Calculated properties

compound; system; theory; remark; lowest removal energy found among the sites, with any ligands supplied by the surface [eV]
initially clean amorphous HfO₂ after adsorption of 10.0 HF/nm²; removal of one surface atom as HfF4(g), 1.20 nm² surface cell; r²SCAN+rVV10; "not checked against measurements; a rebuilt layer, which a real surface needn't reach; an upper bound; one patch of a glass that a learned potential made"; 3.29
H-covered Al(111) at a coverage of 3.6 H atoms/nm², starting from the clean surface; removal of one surface atom as AlH3(g), 0.83 nm² surface cell; rev-vdW-DF2//r²SCAN+rVV10; "not checked against measurements; an upper bound"; 1.11
F-adsorbed monolayer MoS₂ at a coverage of 11.5 F nm⁻²; removal of one surface atom as MoF6(g), 1.40 nm² surface cell; rev-vdW-DF2//r²SCAN+rVV10; "not checked against measurements; a rebuilt layer, which a real surface needn't reach; an upper bound; its electronic state is in doubt"; 3.03
AlN(10-10), with one OH on each top Al and one H on each top N, after adsorbing 2.2 HCl per nm²; removal of one surface atom as NH3(g), 0.93 nm² surface cell; r²SCAN+rVV10; "not checked against measurements; a rebuilt layer, which a real surface needn't reach; an upper bound; the starting surface has a lower form"; 2.28
Si0.5Ge0.5(100), with OH on each dimer's Si and H on its Ge, on alternate sides of the row, after replacing 3.3 OH per nm² by F; removal of one surface atom as GeF4(g), 1.23 nm² surface cell; HSE06//r²SCAN+rVV10; "not checked against measurements; an upper bound; one random arrangement of the alloy"; 9.06
initially bare GaAs(110) surface at HF coverage of 2.2 nm⁻²; removal of one surface atom as GaF3(g), 1.35 nm² surface cell; rev-vdW-DF2//r²SCAN+rVV10; "not checked against measurements; an upper bound"; 2.85
β-Si₃N₄(0001) with 2.7 HF/nm² adsorbed on a surface initially bearing 6.0 F/nm² and 6.0 NH/nm²; removal of one surface atom as NH3(g), 1.50 nm² surface cell; RPBE//r²SCAN+rVV10; "not checked against measurements; a rebuilt layer, which a real surface needn't reach; an upper bound"; 5.72
H-covered InP(110) at a coverage of 2.7 H atoms/nm², starting from the clean surface; removal of one surface atom as InH(g), 1.47 nm² surface cell; rev-vdW-DF2//r²SCAN+rVV10; "not checked against measurements; an upper bound"; 3.29
Cl-covered Mo(110) at a coverage of 10.7 Cl atoms/nm², starting from the clean surface; removal of one surface atom as MoCl(g), 0.84 nm² surface cell; r²SCAN+rVV10; "not checked against measurements; an upper bound"; 6.05
4H-SiC(0001) surface with one OH on every topmost Si atom, after substitution of Cl for 3.1 OH per nm²; removal of one surface atom as SiCl(g), 0.98 nm² surface cell; rev-vdW-DF2//r²SCAN+rVV10; "not checked against measurements; an upper bound; on the hexagonally stacked one of this polytype's two terraces; the starting surface has a lower form"; 8.89
clean (101) surface of anatase TiO₂ with 3.4 O nm⁻² exchanged for Br at a ratio of 2 Br per O; removal of one surface atom as TiBr4(g), 1.16 nm² surface cell; RPBE//r²SCAN+rVV10; "not checked against measurements; an upper bound"; -0.51
rearranged F-containing amorphous SiO₂ after adsorption of 5.5 HF/nm²; removal of one surface atom as H2O(g), 1.45 nm² surface cell; rev-vdW-DF2//r²SCAN+rVV10; "not checked against measurements; a rebuilt layer, which a real surface needn't reach; an upper bound; one patch of a glass that a learned potential made"; 0.63
rearranged clean β-Ga₂O₃(010) + 7.3 H(ads) per nm²; removal of one surface atom as H2O(g), 1.37 nm² surface cell; HSE06//r²SCAN+rVV10; "not checked against measurements; a rebuilt layer, which a real surface needn't reach; an upper bound"; 1.81
F-covered W(110) at a coverage of 28.3 F atoms/nm², starting from the clean surface; removal of one surface atom as WF4(g), 0.85 nm² surface cell; RPBE//r²SCAN+rVV10; "not checked against measurements; a rebuilt layer, which a real surface needn't reach; an upper bound"; 1.16
initially bare TiN(100), after replacing 2.8 N per nm² by 2 O each; removal of one surface atom as TiO(g), 0.71 nm² cell; r²SCAN+rVV10; "not checked against measurements; a rebuilt layer, which a real surface needn't reach; an upper bound"; 6.28
initially bare wurtzite ZnO(10-10), after adsorbing 8.9 HF per nm²; removal of one surface atom as H2O(g), 1.34 nm² cell; rev-vdW-DF2//r²SCAN+rVV10; "not checked against measurements; a rebuilt layer, which a real surface needn't reach; an upper bound"; 0.83